DFT results

1. Y4SbBi3 (P2/c): HSE06 hybrid DFT density of states within about 0.4 eV of the Fermi level 0.101 states/eV per atom
2. RhInF6 (R-3), Ir substitutional on Rh (Ir_Rh), 1 of 4 replaced: B1WC theoretical widest gap near the Fermi level 2.705 eV, theoretical gap between filled and empty levels 2.705 eV
3. HgCu2SiS3Se (Cm), (010)-oriented surface, 15.5 Å thick: MS0 ionization energy 5.54 eV
4. SnTiZr2 (P4/mmm), neutral Ti vacancy (V_Ti), simulation box of 32 atoms: DFT (PBEsol) density of states within about 0.4 eV of the Fermi level 1.210 states/eV per atom
5. Al2InC (P6_3/mmc), (10-10)-oriented surface, 13.5 Å thick: DFT (PBEsol) density of states within about 0.2 eV of the Fermi level 0.241 states/eV per atom
6. ThLi2K2S4 (C2/m): DFT (PBEsol) (remark: doubtful) hole mass (harmonic mean over directions) 4.100 m_e
7. Bi2Sc3Se (C2/m), neutral Se vacancy (V_Se), simulation box of 36 atoms: r2SCAN meta-GGA mean outward shift of the defect site's first shell of neighbours 0.081 Å, largest shift of a host atom 0.109 Å
8. Pd4Hf3Mg (P4/mmm): r2SCAN meta-GGA density of states within about 0.4 eV of the Fermi level 0.744 states/eV per atom